{"compound": "Co2GeSi", "space_group": "P21", "system": "(001) surface, 9.1 Å film", "method": "PBE", "surface energy [J/m2]": 1.83}
{"compound": "CdMgSSe", "space_group": "Pmm2", "method": "PET-OMat-S (machine-learned potential)", "shear modulus (Hill average) [GPa]": 16.68, "Young's modulus (Hill average) [GPa]": 44.94, "Poisson's ratio (Hill average)": 0.347, "longitudinal speed of sound in a polycrystal [km/s]": 4.273, "transverse speed of sound in a polycrystal [km/s]": 2.070, "elastic Debye temperature [K]": 232.6}